Simulation summary

We ran WC on a two-dimensional crystal of TiSSe and found that its D(E) averaged from about 0.2 eV below to about 0.2 eV above E_F is 0.264 states/eV per atom.

When B11 CuTi is calculated with WC, the D(E) averaged from about 0.2 eV below to about 0.2 eV above E_F is 0.596 states/eV per atom and the average v_F is 3.838 10⁵ m/s.

When lanthanum aluminum titanium oxide (LaAl2TiO6) (#156) is calculated with LDA+U, the D(E) averaged from about 0.2 eV below to about 0.2 eV above E_F is 0.224 states/eV per atom.

We ran DFT-LDA on strontium hafnium niobium oxide (Sr2HfNbO6) (#123) (+2.25% strain applied along the [110] axis) and found that its D(E) averaged from about 0.2 eV below to about 0.2 eV above E_F is 0.245 states/eV per atom, its E_strain is 6.622 meV per atom and its stress along the uniaxial loading direction (positive for tension) is 7.181 GPa.